[LAK] diamond cubic Si(111) surface in Fd-3m, no. 227, d_slab = 12.6 Å, hydrogen termination (remark: doubtful: it includes the strain energy of another functional's geometry): surface energy relative to the bulk and H2 molecules = 0.040 J/m²
[r²SCAN] SnSi3(010) surface in Fmm2, no. 42, d_slab = 4.8 Å, hydrogen termination: surface energy relative to the bulk and H2 molecules = 0.319 J/m²
[GGA-PBEsol] SiGe(100) surface in I-4m2, no. 119, d_slab = 5.9 Å, hydrogen termination: surface energy relative to the bulk and H2 molecules = 0.263 J/m²
[GGA-PBE] Ge(001) surface in P43212, no. 96, d_slab = 5.4 Å, hydrogen termination: surface energy relative to the bulk and H2 molecules = 0.458 J/m²
[GGA-PBE] zinc-blende SiSn(110) surface, d_slab = 6.4 Å, hydrogen termination (remark: doubtful: it includes the strain energy of another functional's geometry): surface energy relative to the bulk and H2 molecules = 0.287 J/m²
[BLYP+D3] 2H-SiC in P63mc, (11-20) surface, 7.7 Å film, hydrogen-capped (remark: doubtful: it includes the strain energy of another functional's geometry): surface energy relative to the bulk and H2 molecules = -0.021 J/m²
[r2SCAN+rVV10] cubic diamond (C), (110) facet, d_slab = 8.8 Å, hydrogen termination (remark: doubtful: it includes the strain energy of another functional's geometry): surface energy relative to the bulk and H2 molecules = -0.574 J/m²
[MACE-MPA-0 (machine-learned potential)] SnSi2Ge3(11-20) surface in P3m1, no. 156, d_slab = 4.1 Å, hydrogen termination: surface energy relative to the bulk and H2 molecules = 0.165 J/m²
[DFT-LDA] SnGe(001) surface in Pmma, no. 51, d_slab = 6.2 Å, hydrogen termination: surface energy relative to the bulk and H2 molecules = 0.514 J/m²
[GGA-PBEsol] Ge2Si3 in C2/m, (100) surface, 9.8 Å film, hydrogen-capped: surface energy relative to the bulk and H2 molecules = 0.272 J/m²
[SevenNet-l3i5 (machine-learned potential)] SnGeSi4(010) surface in Imm2, no. 44, d_slab = 8.0 Å, hydrogen termination: surface energy relative to the bulk and H2 molecules = 0.268 J/m²
[DFT-LDA] GeSi5(010) surface in Imm2, no. 44, d_slab = 17.4 Å, hydrogen termination (remark: doubtful: it includes the strain energy of another functional's geometry): surface energy relative to the bulk and H2 molecules = 0.117 J/m²